crystal, system, functional, remark, result
GaN(0001) surface with Cl at three-quarter coverage with respect to the top Ga layer, "recoil ejection of Cl from the surface, kick along the outward normal to the Cl atom, which has 2 Cl-Ga bonds to the surface and lies 0.24 Å below the highest atom, 1.05 nm² cell at 0 K", PBEsol on r2SCAN geometries, not checked against measurements, energy required to fully detach neutral Cl without re-optimisation of any atomic positions 4.45 eV
H-Ge(100)(2×1) with one Ge-H bond on each dimer atom, "recoil ejection of GeH from the surface, kick along the outward normal to the group GeH as a whole, which has 3 Ge-Ge bonds to the surface and whose Ge lies 1.45 Å below the highest atom, 1.28 nm² cell at 0 K", PBEsol on r2SCAN geometries, the same calculation in r2SCAN missed its lab check on differences between elements' cohesive energies, "unrelaxed binding energy of GeH (cost of removal as a neutral unit, all atoms fixed) 5.84 eV"
initially adsorbate-free Al(110) slab with O added at an areal density of 1.1 nm⁻², "recoil ejection of Al from the surface, kick along the outward normal to the Al atom, which has 6 Al-Al and 1 Al-O bonds to the surface and lies 0.43 Å below the highest atom, 0.90 nm² cell at 0 K", RPBE on r2SCAN geometries, the same calculation in r2SCAN missed its lab check on differences between elements' cohesive energies, energy required to fully detach neutral Al without re-optimisation of any atomic positions 3.90 eV
clean Si(100)-p(2×2) buckled-dimer surface after addition of 10.2 H atoms per nm², "recoil ejection of H from the surface, kick along the outward normal to the H atom, which has 1 H-Si bond to the surface and is outermost, 1.18 nm² cell at 0 K", PBEsol on r2SCAN geometries, the same calculation in r2SCAN missed its lab check on differences between elements' cohesive energies, energy required to fully detach neutral H without re-optimisation of any atomic positions 3.50 eV